DFT results

Ta2Mn3Ge (space group R-3m), neutral Mn vacancy, 24-atom cell by PBEsol+DMFT → largest lasting moment of a d shell in the paramagnet 1.274 μB, largest instantaneous moment of a d shell 2.382 μB
MgIrCoAl (space group F-43m), (110) surface, 16.8 Å film by PBEsol+DMFT → largest lasting moment of a d shell in the paramagnet 1.040 μB, largest instantaneous moment of a d shell 1.540 μB, mass enhancement of the quasiparticles 2.524
Ti2Cu3NiAl2 (space group Pn-3m) by PBEsol+DMFT → largest lasting moment of a d shell in the paramagnet 0.097 μB, largest instantaneous moment of a d shell 1.643 μB, mass enhancement of the quasiparticles 1.166
ZrCoPt2 (space group I4/mmm), neutral Pt-on-Co antisite defect (Pt_Co), 36-atom supercell by PBEsol+DMFT → largest lasting moment of a d shell in the paramagnet 1.275 μB, largest instantaneous moment of a d shell 1.728 μB
Fe2Ga8AlIn (space group I4/m) by PBEsol+DMFT → largest lasting moment of a d shell in the paramagnet 0.783 μB, largest instantaneous moment of a d shell 1.845 μB, mass enhancement of the quasiparticles 1.646
IrMoO5 (space group Amm2) by PBEsol+DMFT → largest lasting moment of a d shell in the paramagnet 0.032 μB, largest instantaneous moment of a d shell 1.583 μB
1T-vanadium(IV) selenide, substitutional Nb on the vanadium site (Nb_V), 1 of 9 replaced by PBEsol+DMFT → largest lasting moment of a d shell in the paramagnet 0.734 μB, largest instantaneous moment of a d shell 1.963 μB
RhAg2F8 (001) surface (space group C2/m), 8.7 Å thick film by PBEsol+DMFT → largest lasting moment of a d shell in the paramagnet 0.889 μB, largest instantaneous moment of a d shell 1.383 μB
HfFe6Ga6 (space group Immm), neutral Ga vacancy (site 2 of 3), 26-atom cell by PBEsol+DMFT → largest lasting moment of a d shell in the paramagnet 1.690 μB, largest instantaneous moment of a d shell 2.285 μB
VZn7 (space group Fm-3m), neutral Zn vacancy (next to 2 V and 10 Zn), 32-atom cell by PBEsol+DMFT → largest lasting moment of a d shell in the paramagnet 1.790 μB, largest instantaneous moment of a d shell 2.634 μB
Ti3Pd2 (101) surface (space group P4/mmm), 5.6 Å thick film by PBEsol+DMFT → largest lasting moment of a d shell in the paramagnet 0.724 μB, largest instantaneous moment of a d shell 1.783 μB, mass enhancement of the quasiparticles 1.455
bcc vanadium metal, substitutional Pt impurity (Pt_V), with 12.5% platinum by PBEsol+DMFT → largest lasting moment of a d shell in the paramagnet 0.223 μB, largest instantaneous moment of a d shell 1.913 μB